When LiMg2Ni(331) (Fm-3m) (no spin) is calculated with DFT-r2SCAN, the surface energy is 1.04 J/m². When Ag4CdGe2S7 (Cc) is calculated with DFT-HSE06, the calculated band gap is 1.86 eV. When TiV4WAg2 (P4/nmm) is calculated with DFT-r2SCAN, the density is 8.95 g/cm³, the energy above competing phases is 21 meV/atom, the cohesive energy is 4.65 eV/atom and the states at Fermi level is 0.94 per eV per atom. When GdBi3O6 (C2/c) is calculated with DFT-HSE06, the calculated band gap is 3.84 eV.